{"formula": "zinc-blende cadmium sulfide", "sg": "F-43m, no. 216", "case": "+3% strain along [110], no Poisson relaxation", "measured": "unstrained CdS (wurtzite, P63mc): hole mass = 0.8 m_e", "xc": "DFT (LDA)", "hole effective mass (harmonic mean over directions) [m₀]": 0.258, "E_strained − E_unstrained [meV per atom]": 6.401, "uniaxial stress (+ tensile, − compressive) [GPa]": 2.858}
{"formula": "Re3ZrS4Te4", "sg": "R3m", "xc": "DFT-PBEsol", "V/N [Å³ per atom]": 22.4}
{"formula": "tetragonal Al2BaHfO6", "sg": "I-42m, no. 121", "xc": "DFT-r2SCAN", "electron band mass [m₀]": 1.61}
{"formula": "cubic H6Na3Re", "sg": "Fm-3m, no. 225", "xc": "DFT-r2SCAN", "N(E) within ~0.2 eV of EF [states/eV per atom]": 0.408, "spin polarization near the Fermi level [%]": -100, "maximum spin magnetic moment on a single atom [μB]": 1.913}